DFT results

Q: What does r2SCAN+rVV10 give for CF2 adsorbed on bare TiN(111), ending in Ti (coverage 1.08 per nm², intact) (remark: the slab's magnetism is unchecked; the slab's magnetism is probably much exaggerated; at best metastable, as a reacted form is lower in r2SCAN+rVV10)?
A: The shortest bond from adsorbate C to surface Ti is 2.07 Å, the shortest bond from adsorbate F to surface Ti is 2.16 Å and the largest C-F bond length change upon adsorption is 0.142 Å.